WC predicts that Mg6SeTe5 (P3m1) has an enthalpy of formation of -0.89 eV/atom.